Simulation summary

PET-MAD-S 1.6 (machine-learned potential) predicts that Na<sub>5</sub>NCl<sub>2</sub> [No. 166] has an energy of formation of -0.95 eV/atom.
r2SCAN+D3(BJ) gives YHgO6I [P312] (remark: without LO-TO splitting) a top optical phonon of 723 cm-1.
r²SCAN gives ordered GaP<sub>0.8</sub>Sb<sub>0.2</sub> [No. 44] a density of 4.537 g/cm³, a mean distance to the nearest neighbour of 2.385 Å, a lattice constant a of 3.949 Å, a lattice constant b of 19.76 Å, a lattice constant c of 5.575 Å and a mean distance from the Ga site to its 4 nearest neighbours of 2.421 Å.
GGA-PBEsol predicts that ScYInGa [P4mm] has an elastic Debye temperature of 259.6 K.
MACE-MPA-0 (machine-learned potential) gives Al<sub>2</sub>CuSeTe<sub>3</sub> [No. 1] a volume of 29.1 Å³/atom.
PET-OMat-S (machine-learned potential) predicts that PtCoW [No. 44] (uniaxial strain ε = -2% along [010]) has a lowest optical phonon at the zone centre (negative if imaginary) of 116.1 cm⁻¹.
optB88-vdW gives Ba2Ag6SnPb [Amm2] (remark: doubtful: it includes the strain energy of another functional's geometry) an energy of formation of -0.23 eV/atom.
r2SCAN+D3(BJ) predicts that CuC<sub>4</sub>N<sub>3</sub> [No. 46] (remark: doubtful: it relaxed to a cell whose proportions differ from the given one's by over 8%) has a volume of 13.6 Å³/atom.